r2SCAN+SOC run on MnFeGa12 in Amm2, Zn substituting for Ga (next to 1 Fe and 10 Ga), 1 in 24 (remark: doubtful: it includes the strain energy of another functional's geometry) finished: substitution energy = -0.40 eV
SevenNet-l3i5 (machine-learned potential) run on YAgSSe in P2₁, monoclinic, P substituting for Se, substitution level 1/8 finished: substitution energy = 1.62 eV
DFT (PBEsol) run on Ag₂CoAlF₇ weberite, O substituting for F (next to 2 Co), substitution level 1/28 (remark: doubtful: two programs disagree under PBEsol) finished: substitution energy = 1.21 eV
DFT (PBEsol) run on In2GaP2As in P-3m1, Sn substituting for As, 1 in 4 (remark: doubtful) finished: substitution energy = 0.23 eV